First-principles data

vdW-DF3-opt2 run on LiGaS₂ in No. 26 finished: enthalpy of formation = -1.07 eV per atom
r2SCAN run on NpCu₂Ge₂ in No. 139 finished: cell volume per atom = 17.2 Å^3/atom
r2SCAN run on KMn₂FeS₄ in No. 13 finished: cell volume per atom = 25.8 Å^3/atom
r²SCAN+U run on Ca₂FeTaO₆ in No. 225 finished: cell volume per atom = 12.1 Å^3/atom